According to DFT-r2SCAN, La3Ge6N11 in P4bm has a highest phonon frequency of 1008 cm-1, a highest longitudinal phonon frequency at gamma of 1008 cm-1, a mean phonon frequency of 396 cm-1, a Debye temperature of the mean phonon frequency of 759 K, a widest phonon gap of 103 cm-1 and a zero point energy of 73.6 meV/atom.
At the DFT-r2SCAN level, La2Ti2O5Se2 in C2/m shows a highest phonon frequency of 1014 cm-1 and a highest longitudinal phonon frequency at gamma of 1014 cm-1.